DFT results

Q: What does revPBE give for orthorhombic Hf₂NbN₃(001) (space group Immm, orthorhombic) (4.7 Å film)?
A: The calculated band gap is 0.00 eV.

Task: estimate the LDA result for cubic NaAsF₆(001) (space group Fm-3m, cubic) (4.0 Å film).
Answer: calculated band gap 5.28 eV